* Mn<sub>3</sub>MoN<sub>4</sub> (space group Pmn2<sub>1</sub>): DFT-r2SCAN heat of formation -0.58 eV per atom
* NaGa<sub>4</sub>SnSb<sub>3</sub> (space group P-43m): r2SCAN+rVV10 shear modulus G 34 GPa, elastic modulus 84 GPa
* manganese(III) fluoride (space group C2/c), u: 6.0, double counting: following, bands: r2scan, kelvin: 600: r2SCAN+DMFT at 600 K with U = 6 eV, paramagnetic theoretical paramagnetic-phase band gap from dynamical mean-field theory 2.3 eV, maximum persistent local moment μ<sub>loc</sub> (one Cartesian component, paramagnetic DMFT) 3.91 Bohr magnetons, largest equal-time local moment along one axis in DMFT 3.96 Bohr magnetons
* VSCl (space group P2<sub>1</sub>/m), (001) surface: r2SCAN+rVV10 E<sub>vac</sub> − E<sub>VBM</sub> 6.08 eV
* HfTi<sub>3</sub>O<sub>5</sub> (space group P1): r2SCAN+U maximum local magnetic moment 1.13 Bohr magnetons, spontaneous magnetization 0.00 T
* Cu<sub>2</sub>HgBeO<sub>5</sub> (space group P1): r2SCAN+rVV10 crystallographic density D<sub>x</sub> 7.50 g/cm3, ΔE vs. competing phases 83 meV atom⁻¹, cohesive energy (E<sub>coh</sub>) 4.08 eV per atom
* Ga<sub>4</sub>O<sub>5</sub> (space group C2/c): DFT-r2SCAN crystallographic density D<sub>x</sub> 5.58 g/cm3, ΔE vs. competing phases 66 meV atom⁻¹, cohesive energy (E<sub>coh</sub>) 4.72 eV per atom
* Ti<sub>4</sub>FeC<sub>5</sub> (space group I4/m): DFT-r2SCAN crystallographic density D<sub>x</sub> 5.19 g/cm3, ΔE vs. competing phases 186 meV atom⁻¹, cohesive energy (E<sub>coh</sub>) 6.75 eV per atom, D(E<sub>F</sub>) 0.26 per eV per atom
* BiTiOsO<sub>6</sub> (space group R3): DFT-HSE06 mean atomic volume 12.9 A^3/atom
* bismuth niobate (space group P3): DFT-r2SCAN crystallographic density D<sub>x</sub> 4.83 g/cm3, cohesive energy (E<sub>coh</sub>) 5.50 eV per atom [measured: BiNbO4 (phase not stated): density = 7.297 g/cm³ (from XRD lattice parameters)]
* GaAlS<sub>3</sub> (space group I4<sub>1</sub>/amd), nonmagnetic calculation: r2SCAN+rVV10 crystallographic density D<sub>x</sub> 3.39 g/cm3, cohesive energy (E<sub>coh</sub>) 4.17 eV per atom
* MnGa3 (space group P42/mnm): DFT-r2SCAN crystallographic density D<sub>x</sub> 6.61 g/cm3, ΔE vs. competing phases 66 meV atom⁻¹, cohesive energy (E<sub>coh</sub>) 3.03 eV per atom, D(E<sub>F</sub>) 0.14 per eV per atom